Calculations on a pair made of N substituting for O and Cu in an interstitial position in m-HfO2 (charge -1, spin 1/2, on the O site with 4 Hf at a mean 2.20 Å, about C1 symmetry, nucleus: O with 4 Hf at 2.11 to 2.29 Å, 2.87 Å from the atom with the most spin) with r2SCAN on HSE06 geometries (remark: this charge is never the stable one; in a test radical the isotropic part was over 25% off the all-electron value) yield a ¹⁷O A_iso of -20.1 MHz and a ¹⁷O dipolar hyperfine coupling T (A∥ = a_iso + 2T) of -7.79 MHz.
With LAK on r2SCAN geometries, we obtain for an O atom (bonded to 3 Ga; 3.58 Å from the defect) at an O vacancy (charge +2; the missing O was bonded to 1 In and 2 Ga; nearest metals In at 2.3 Å, Ga at 2.5 Å, Ga at 2.9 Å, Ga at 3.1 Å and Ga at 3.3 Å) in a-InGaO (In:Ga = 1:5) (remark: such values missed their lab check; a learned potential made the glass; includes a lasting rearrangement of the glass) a ¹⁷O quadrupole coupling constant (C_Q) of 5.45 MHz.
With RPBE on r2SCAN geometries, we obtain for an extra Hf atom in amorphous Ta39Al14N47 (relaxed from the largest voids, mean over sites) (remark: not checked against measurements; a learned potential made the glass; an estimate, as the glass settled further at some sites) a formation energy in the Hf-rich limit (bulk Hf reference) of 0.05 eV.
With r2SCAN-D4/SMD//B3LYP-D4, we obtain for the aqueous reaction SiF3(C≡CH) + H2O → C2H2 + SiF3(OH) (undissociated molecules at 1 mol/L in pure water, no explicit solvent) (remark: checked against only a few measurements) a reaction free energy at 25 °C of -72.8 kJ/mol.
With r2SCAN+rVV10, we obtain for the band of the symmetric C-H stretch of CH3 bonded to Ga (2 modes per cell) at the reacting site after the step GaMe3 → GaMe2* + Me* on uncovered (111) face of iridium (1.0 nm² cell) (remark: the product may have lower forms) a mean length of the bonds involved in the stretch of 1.093 Å and a longitudinal interatomic force constant (Cartesian IFC) of the bond of 30.5 eV/Å².
Calculations on AsH3 adsorbed on chlorinated rutile TiO2(110), with 2.6 terminal Cl and 2.6 bridging Cl per nm² (coverage 0.87 per nm², intact) with r2SCAN+rVV10 (remark: not checked against measurements; depends on the slab's thickness) yield an E_ads (negative for stable adsorption) of -0.82 eV.
With rev-vdW-DF2, we obtain for Pt(CH3)2(CO)2 adsorbed on Si-terminated PtSi(011) (axes b < a < c) precovered with 3.8 N(CH3)2 per nm² (1.58 nm² cell) a Bader charge on the adsorbate (net) of -1.06 e, a ΔΦ (after minus before adsorption) of 0.42 eV and a highest harmonic vibrational frequency of the adsorbate of 3094 1/cm.
Calculations on the first transition state in the aqueous cleavage of the Si-N bond of Si(NH2)3-NH2 (a cluster model of silicon nitride) by H3PO4 (6 further explicit waters, etchant at 1 mol/L, associative path; at this point: Si-O forms and H transfer) with ωB97M-V/SMD//B3LYP-D4 yield a Si-N Wiberg bond order (bond to the leaving group) of 0.53, an IAO charge on the central Si atom of 1.75 e, an IAO partial charge of the leaving nitrogen atom of -0.78 e and a forming-bond Si–O Wiberg index of 0.15.